Computed values

Formula; Method; Remark; Activation enthalpy at 298 K relative to the separated reactants on the triplet surface [kJ/mol]
gas-phase silylation reaction IrCl3 + SiHCl3 → Ir(SiCl3)Cl2 + HCl; PW6B95-D3(BJ)//ωB97X-D3(BJ); "not checked against measurements; strong spin-orbit coupling is left out"; -44.2